DFT results

r²SCAN predicts that a dilute Ga impurity in full-Heusler Co₂MnAl (remark: it replaces Al) has a ΔH_sol at saturation of 0.00 eV and a solute misfit volume of 0.5 Å³ per solute atom. r²SCAN predicts that a dilute Al impurity in Nb₅GaSn₂ in #140 (remark: it replaces Ga) has a ΔH_sol at saturation of -0.03 eV and a solute misfit volume of 0.6 Å³ per solute atom. r²SCAN gives a dilute Cu impurity in ZrPtSi in #62 (remark: it replaces Pt) a ΔH_sol at saturation of 0.17 eV and a solute misfit volume of -2.1 Å³ per solute atom. r²SCAN gives a dilute P impurity in TaRhGe in #62 (remark: it replaces Ge) a ΔH_sol at saturation of -0.06 eV and a solute misfit volume of -3.6 Å³ per solute atom. r2SCAN+rVV10 predicts that a dilute Hf solute in PrAs in Fm-3m (remark: it replaces Pr) has a ΔH_sol at saturation of 0.25 eV and a solute misfit volume of -20.1 Å³ per solute atom. r²SCAN predicts that a dilute Sb solute in Nb3Si in I-4 (remark: it replaces Si) has a ΔH_sol at saturation of 0.81 eV and a solute misfit volume of 9.2 Å³ per solute atom. r²SCAN predicts that a dilute Co impurity in Tm₆Cu₁₆Al₇ in #225 (remark: it replaces Cu; 4f moments left out) has a ΔH_sol at saturation of 0.28 eV, a solute misfit volume of -0.4 Å³ per solute atom and an impurity magnetic moment of 1.5 Bohr magnetons. r²SCAN predicts that a dilute Cu solute in Mo2N in I41/amd (remark: it replaces Mo) has a ΔH_sol at saturation of 0.85 eV and a solute misfit volume of -0.8 Å³ per solute atom. r²SCAN predicts that a dilute S impurity in dichromium boride in #140 (remark: it replaces B) has a ΔH_sol at saturation of 2.27 eV and a solute misfit volume of 5.4 Å³ per solute atom. r²SCAN gives a dilute Ga impurity in post-perovskite calcium iridate (remark: it replaces Ir) a ΔH_sol at saturation of 0.45 eV and a solute misfit volume of -2.5 Å³ per solute atom. r²SCAN gives a dilute Ni impurity in epsilon-diiron nitride in #162 (remark: it replaces Fe) a ΔH_sol at saturation of 0.30 eV, a solute misfit volume of 0.7 Å³ per solute atom and an impurity magnetic moment of 0.3 Bohr magnetons. r²SCAN predicts that a dilute B_Si center in FeB-type hafnium monosilicide has a ΔH_sol at saturation of 0.95 eV and a solute misfit volume of -7.9 Å³ per solute atom. r²SCAN predicts that a dilute Hf impurity in ZrTi₇N₈ in #225 (remark: it replaces Zr) has a ΔH_sol at saturation of -0.10 eV and a solute misfit volume of -0.8 Å³ per solute atom. r²SCAN predicts that a dilute Mn impurity in YNi₂Al₃ in #191 (remark: it replaces Al) has a ΔH_sol at saturation of -0.02 eV, a solute misfit volume of 0.7 Å³ per solute atom and an impurity magnetic moment of 3.6 Bohr magnetons. r²SCAN predicts that a dilute B_Si center in FeSi-type manganese silicide has a ΔH_sol at saturation of 1.68 eV, a solute misfit volume of -4.4 Å³ per solute atom and an impurity magnetic moment of -0.2 Bohr magnetons. r²SCAN gives a dilute Hf impurity in Zr₅SiSb₃ in #193 (remark: it replaces Zr) a ΔH_sol at saturation of 0.05 eV and a solute misfit volume of -1.3 Å³ per solute atom. r²SCAN gives a dilute As impurity in triiron silicide in #225 (remark: it replaces Si) a ΔH_sol at saturation of 0.59 eV and a solute misfit volume of 2.9 Å³ per solute atom. r²SCAN predicts that a dilute Ru impurity in rock-salt tantalum monocarbide in #225 (remark: it replaces Ta) has a ΔH_sol at saturation of 2.10 eV and a solute misfit volume of -1.5 Å³ per solute atom. r²SCAN predicts that a dilute P solute in Nb4CuSi in P4/mcc (remark: it replaces Cu) has a ΔH_sol at saturation of -0.59 eV and a solute misfit volume of -1.1 Å³ per solute atom. r²SCAN predicts that a dilute Si impurity in CaLa₂Mg₃ in #123 (remark: it replaces Mg) has a ΔH_sol at saturation of 0.73 eV and a solute misfit volume of -16.1 Å³ per solute atom. r²SCAN predicts that a dilute Mn solute in NbCrGe in P-62m (remark: it replaces Cr) has a ΔH_sol at saturation of -0.10 eV, a solute misfit volume of 0.1 Å³ per solute atom and an impurity magnetic moment of 3.4 Bohr magnetons. r²SCAN predicts that a dilute As impurity in cobalt monoboride in #62 (remark: it replaces B) has a ΔH_sol at saturation of 3.57 eV and a solute misfit volume of 10.7 Å³ per solute atom. r²SCAN predicts that a dilute Ir impurity in C40 niobium disilicide in #180 (remark: it replaces Nb) has a ΔH_sol at saturation of 1.45 eV, a solute misfit volume of -5.3 Å³ per solute atom and an E_bind of the solute with its most strongly bound neighboring vacancy of 0.90 eV. r²SCAN predicts that a dilute Mn impurity in B2 CoGa (remark: it replaces Ga) has a ΔH_sol at saturation of 0.24 eV, a solute misfit volume of 0.5 Å³ per solute atom and an impurity magnetic moment of 3.5 Bohr magnetons. r²SCAN predicts that a dilute Si impurity in orthorhombic cobalt diselenide (remark: it replaces Se) has a ΔH_sol at saturation of 1.02 eV and a solute misfit volume of -9.4 Å³ per solute atom. r²SCAN predicts that a dilute As solute in Nb3Si2 in P4/mbm (remark: it replaces Si) has a ΔH_sol at saturation of 0.97 eV and a solute misfit volume of 2.1 Å³ per solute atom. r²SCAN predicts that a dilute W impurity in Ni₃PtSi₄ in #11 (remark: it replaces Pt) has a ΔH_sol at saturation of 1.13 eV and a solute misfit volume of 0.5 Å³ per solute atom. r²SCAN predicts that a dilute Cr impurity in rutile-type iridium dioxide (remark: it replaces Ir) has a ΔH_sol at saturation of 0.06 eV, a solute misfit volume of -2.8 Å³ per solute atom and an impurity magnetic moment of 2.2 Bohr magnetons. r²SCAN predicts that a dilute Sb impurity in L12 CrPt₃ in #221 (remark: it replaces Cr) has a ΔH_sol at saturation of 0.52 eV and a solute misfit volume of 7.5 Å³ per solute atom. r²SCAN predicts that a dilute Co impurity in δ-tungsten mononitride (remark: it replaces W) has a ΔH_sol at saturation of -1.01 eV, a solute misfit volume of -1.7 Å³ per solute atom and an impurity magnetic moment of 1.7 Bohr magnetons. r²SCAN predicts that a dilute S solute in purple plague (AuAl2) in Fm-3m (remark: it replaces Au) has a ΔH_sol at saturation of 1.84 eV and a solute misfit volume of 0.0 Å³ per solute atom. r²SCAN gives a dilute La solute in Cu3AsS4 in P-43m (remark: it replaces As) a ΔH_sol at saturation of 1.30 eV and a solute misfit volume of 19.9 Å³ per solute atom.